{"formula": "the gas-phase reaction TiCl3(hfac) → TiCl3 + hfac", "case": "hfac: hexafluoroacetylacetonato", "xc": "PBE0-D3(BJ)", "remark": "not checked against measurements", "DH_298 (bond dissociation enthalpy) [kJ/mol]": 354.9, "ΔS_rxn at 298 K and 1 bar [J/(mol K)]": 213}
{"formula": "the gas-phase reaction ReO3Me → ReO3 + Me", "xc": "ωB97M-V//PBE0-D3(BJ)", "DH_298 (bond dissociation enthalpy) [kJ/mol]": 332.7, "Gibbs free energy change of the reaction at 298 K and 1 bar [kJ/mol]": 283, "Gibbs free energy change of the reaction at 500 K and 1 bar [kJ/mol]": 250, "Gibbs free energy change of the reaction at 700 K and 1 bar [kJ/mol]": 217}